Computed values

InGaZnO4 in the amorphous state, O atom (bonded to 1 In, 1 Ga and 1 Zn; 3.54 Å from the defect) at interstitial H (charge +1; as a hydroxyl; nearest metals Ga at 2.5 Å, Zn at 2.5 Å, Zn at 2.7 Å, Ga at 2.8 Å and Ga at 3.0 Å) by DFT (r2SCAN) (remark: such values missed their lab check; a learned potential made the glass; includes a lasting rearrangement of the glass) => ¹⁷O NMR quadrupolar coupling parameter C_Q 5.60 MHz, EFG asymmetry parameter η 0.88
Ga2O3 in the amorphous state, O atom (bonded to 3 Ga; 3.11 Å from the defect) at an O vacancy holding one H (charge +1; as H on metal; the missing O was bonded to 3 Ga; nearest metals Ga at 1.7 Å, Ga at 2.0 Å, Ga at 2.0 Å, Ga at 2.9 Å and Ga at 3.1 Å) by LAK on r2SCAN geometries (remark: such values missed their lab check; a learned potential made the glass) => ¹⁷O NMR quadrupolar coupling parameter C_Q 5.56 MHz
amorphous In-Ga-Zn-O (In:Ga:Zn = 2:1:3), O atom (bonded to 2 In, 1 Ga and 1 Zn; 3.73 Å from the defect) at interstitial H (charge -1; as a hydroxyl; nearest metals Zn at 2.5 Å, Zn at 2.6 Å, In at 2.7 Å, In at 2.9 Å and Zn at 2.9 Å) by DFT (r2SCAN) (remark: such values missed their lab check; a learned potential made the glass; it may ionize in a larger cell; metals trap two of the electrons, and in HSE06 such forms are almost never as stable as charge +1) => ¹⁷O NMR quadrupolar coupling parameter C_Q -2.99 MHz, EFG asymmetry parameter η 0.49
amorphous ternary oxide containing gallium and zinc in a mole ratio of 5 to 1, O atom (bonded to 2 Ga and 1 Zn; 2.76 Å from the defect) at interstitial H (charge +1; as a hydroxyl; nearest metals Ga at 2.4 Å, Zn at 2.4 Å, Ga at 2.6 Å, Ga at 3.1 Å and Ga at 3.2 Å) by LAK on r2SCAN geometries (remark: such values missed their lab check; a learned potential made the glass; the sign means little, as η is near 1) => ¹⁷O NMR quadrupolar coupling parameter C_Q 5.01 MHz
amorphous In-Ga-Zn-O (In:Ga:Zn = 4:1:1), O atom (bonded to 3 In and 1 Ga; 2.68 Å from the defect) at an O vacancy holding one H (charge +1; as H on metal; the missing O was bonded to 4 In; nearest metals In at 2.0 Å, In at 2.1 Å, In at 2.2 Å, In at 2.8 Å and In at 3.7 Å) by HSE06 on r2SCAN geometries (remark: such values missed their lab check; a learned potential made the glass) => ¹⁷O NMR quadrupolar coupling parameter C_Q 2.19 MHz
amorphous ternary oxide containing indium and zinc in a mole ratio of 1 to 3, O atom (bonded to 3 In and 2 Zn; to 2 In and 2 Zn without the defect; 3.31 Å from the defect) at interstitial H (charge -1; as H on metal; nearest metals Zn at 1.6 Å, Zn at 1.9 Å, In at 2.9 Å, Zn at 3.0 Å and Zn at 3.0 Å) by HSE06 on r2SCAN geometries (remark: such values missed their lab check; a learned potential made the glass; usually not the lowest form at this charge) => ¹⁷O NMR quadrupolar coupling parameter C_Q -2.25 MHz
amorphous In-Ga-Zn oxide (In:Ga:Zn = 1:3:2), O atom (bonded to 1 Ga and 3 Zn; 3.24 Å from the defect) at an O vacancy (charge +2; the missing O was bonded to 1 Ga and 2 Zn; nearest metals Zn at 2.4 Å, Zn at 2.6 Å, Ga at 2.8 Å, Ga at 3.4 Å and Ga at 3.4 Å) by HSE06 on r2SCAN geometries (remark: such values missed their lab check; a learned potential made the glass) => ¹⁷O NMR quadrupolar coupling parameter C_Q 2.15 MHz
amorphous In-Ga-Zn-O (In:Ga:Zn = 5:1:3), O atom (bonded to 1 In and 3 Zn; 3.41 Å from the defect) at an O vacancy holding two H (charge 0; as two H on metals; the missing O was bonded to 3 In and 1 Zn; nearest metals In at 2.0 Å, In at 2.5 Å, Zn at 2.5 Å, In at 2.7 Å and In at 2.8 Å) by HSE06 on r2SCAN geometries (remark: such values missed their lab check; a learned potential made the glass; includes a lasting rearrangement of the glass) => ¹⁷O NMR quadrupolar coupling parameter C_Q 3.14 MHz
amorphous In-Ga-Zn-O (In:Ga:Zn = 2:3:1), O atom (bonded to 3 In; 3.03 Å from the defect) at an O vacancy holding two H (charge 0; as two H on metals; the missing O was bonded to 2 In, 1 Ga and 1 Zn; nearest metals In at 1.8 Å, Ga at 2.1 Å, Zn at 2.4 Å, In at 2.4 Å and In at 3.4 Å) by HSE06 on r2SCAN geometries (remark: such values missed their lab check; a learned potential made the glass) => ¹⁷O NMR quadrupolar coupling parameter C_Q 5.84 MHz
amorphous In-Ga-Zn-O (In:Ga:Zn = 3:1:2), O atom (bonded to 1 In, 1 Ga and 1 Zn at 1.83 to 2.10 Å), melt-quench model no. 1, without defects by LAK on r2SCAN geometries (remark: such values missed their lab check; a learned potential made the glass) => ¹⁷O NMR quadrupolar coupling parameter C_Q 5.21 MHz
amorphous In-Ga-Zn-O (In:Ga:Zn = 2:1:2), O atom (bonded to 2 Ga and 1 Zn; 2.58 Å from the defect) at interstitial H (charge -1; as H on metal; nearest metals Ga at 1.6 Å, Ga at 2.1 Å, Zn at 2.9 Å, Ga at 3.2 Å and Ga at 3.2 Å) by HSE06 on r2SCAN geometries (remark: such values missed their lab check; a learned potential made the glass; usually not the lowest form at this charge) => ¹⁷O NMR quadrupolar coupling parameter C_Q 4.79 MHz
amorphous In-Ga-Zn-O (In:Ga:Zn = 4:2:3), O atom (bonded to 1 In and 2 Ga; 1.68 Å from the defect) at interstitial H (charge +1; as a hydroxyl; nearest metals Zn at 2.3 Å, Zn at 2.4 Å, In at 2.7 Å, In at 2.8 Å and Ga at 2.9 Å) by LAK on r2SCAN geometries (remark: such values missed their lab check; a learned potential made the glass; the structure isn't a minimum in HSE06; includes a lasting rearrangement of the glass) => ¹⁷O NMR quadrupolar coupling parameter C_Q -4.08 MHz
amorphous In-Ga-Zn-O (In:Ga:Zn = 10:1:1), O atom (bonded to 3 In and 1 Zn; 3.37 Å from the defect) at an O vacancy (charge +2; the missing O was bonded to 3 In and 1 Zn; nearest metals In at 2.5 Å, In at 2.5 Å, In at 2.6 Å, Zn at 2.7 Å and In at 3.3 Å) by DFT (r2SCAN) (remark: such values missed their lab check; a learned potential made the glass) => ¹⁷O NMR quadrupolar coupling parameter C_Q -1.98 MHz, EFG asymmetry parameter η 0.23
amorphous ternary oxide containing indium and zinc in a mole ratio of 1 to 1, O atom (bonded to 3 In and 1 Zn at 2.05 to 2.28 Å), melt-quench model no. 4, without defects by HSE06 on r2SCAN geometries (remark: such values missed their lab check; a learned potential made the glass) => ¹⁷O NMR quadrupolar coupling parameter C_Q -1.44 MHz
amorphous In-Ga-Zn oxide (In:Ga:Zn = 3:1:1), O atom (bonded to 4 In; 3.10 Å from the defect) at an O vacancy (charge +2; the missing O was bonded to 3 In and 1 Ga; nearest metals Ga at 2.1 Å, In at 2.5 Å, In at 2.5 Å, In at 2.7 Å and In at 3.3 Å) by DFT (r2SCAN) (remark: such values missed their lab check; a learned potential made the glass) => ¹⁷O NMR quadrupolar coupling parameter C_Q 1.85 MHz, EFG asymmetry parameter η 0.53
amorphous In-Ga-Zn oxide (In:Ga:Zn = 2:1:1), O atom (bonded to 1 Ga and 2 Zn; 3.98 Å from the defect) at interstitial H (charge -1; as a hydroxyl; nearest metals In at 2.5 Å, In at 2.7 Å, Zn at 2.7 Å, In at 2.8 Å and Ga at 3.0 Å) by LAK on r2SCAN geometries (remark: such values missed their lab check; a learned potential made the glass; metals trap two of the electrons, and in HSE06 such forms are almost never as stable as charge +1; includes a lasting rearrangement of the glass) => ¹⁷O NMR quadrupolar coupling parameter C_Q 5.29 MHz